{"formula": "clean TiSi₂(001) with the C54 structure", "case": "reaction MoO2Br2 → MoO2* + Br* + Br* (in which further bonds part too), in-plane cell area 1.57 nm²", "xc": "RPBE//r2SCAN+rVV10", "remark": "r2SCAN+rVV10 missed its lab check on barriers; a lower path may exist; its electronic state is in doubt; other bonds change too; the slab has a lower form", "ETS − E(separated reactants) [eV]": -3.61}
{"formula": "CoW₂B₂", "sg": "Immm", "case": "r2SCAN-relaxed structure, a < b < c", "xc": "r2SCAN + SOC", "areal ballistic conductance for transport normal to the (001) plane [×10¹⁵ S/m²]": 0.539, "areal ballistic conductance for transport normal to the (100) plane [×10¹⁵ S/m²]": 0.695, "areal ballistic conductance for transport normal to the (010) plane [×10¹⁵ S/m²]": 0.790, "areal ballistic conductance for transport normal to the (110) plane [×10¹⁵ S/m²]": 0.718, "areal ballistic conductance for transport normal to the (101) plane [×10¹⁵ S/m²]": 0.673, "areal ballistic conductance for transport normal to the (011) plane [×10¹⁵ S/m²]": 0.729}
{"formula": "NH₃* + Cl* -> NH₂* + HCl* on Al/Co-terminated CoAl (110)", "xc": "optB88-vdW//rev-vdW-DF2", "remark": "the same calculation in rev-vdW-DF2 missed its lab check", "transition-state energy relative to the separately adsorbed reactants [eV]": 1.67}
{"formula": "GaPtLu", "sg": "Pnma", "case": "r2SCAN-relaxed structure, b < a < c", "xc": "LAK + Boltzmann transport with a constant mean free path", "remark": "the same calculation in r2SCAN missed its lab check; a component's sign depends on the scattering that is assumed; so anisotropic that a polycrystal's value can lie far from the mean", "low-field Hall coefficient R0 for H ∥ a at T = 295 K [×10⁻¹⁰ m³/C]": 2.83, "295 K ordinary Hall coeff. (low field, B along b, − for electrons, + for holes) [×10⁻¹⁰ m³/C]": -0.054, "295 K low-field ordinary Hall coefficient (B along c, electrons negative, holes positive) [×10⁻¹⁰ m³/C]": -0.724, "low-field ordinary Hall constant at 295 K, averaged over field directions (positive if hole-like) [×10⁻¹⁰ m³/C]": 0.686}